First-principles data

Compound	Symmetry	Case	lab value	Method	Result
cubic K3Bi	-	-	K3Bi (hexagonal, P63/mmc): density = 2.98 g/cm³ (calculated (X-ray) density)	r2SCAN+rVV10	density 3.49 g/cm³; cohesive energy 1.83 eV/atom
BaAu2SnS4	C222_1	-	density = 6.418 g/cm³ (X-ray density)	DFT-PBE	density 6.02 g/cm³; energy above competing phases -24 meV/atom; cohesive energy 3.70 eV/atom
LiYbAs	P-62m	spin-unpolarized	-	DFT-r2SCAN	density 7.02 g/cm³; cohesive energy 3.36 eV/atom; states at Fermi level 0.12 per eV per atom
CaCrF4	I4_1md	-	-	DFT-PBE	density 3.05 g/cm³; energy above competing phases 123 meV/atom; cohesive energy 4.80 eV/atom
CoO(OH)	Cmc2_1	spin-unpolarized	CoO(OH) (NaHF2 type, R-3m): density = 4.92 g/cm³ (X-ray density, X-ray powder diffraction)	r2SCAN+U	density 4.81 g/cm³
γ-Ag2WO4	Fd-3m	-	Ag2WO4 (high-temperature, Pnn2): density = 7.88 g/cm³	r2SCAN+rVV10	density 7.69 g/cm³; energy above competing phases 31 meV/atom; cohesive energy 5.13 eV/atom
Ag2GeTe3	Imm2	-	-	r2SCAN+rVV10	density 6.03 g/cm³; energy above competing phases 21 meV/atom; cohesive energy 3.03 eV/atom; states at Fermi level 0.17 per eV per atom
MoFeSi	Cmcm	-	-	DFT-PBE	density 8.00 g/cm³; energy above competing phases -36 meV/atom; cohesive energy 5.68 eV/atom; states at Fermi level 0.68 per eV per atom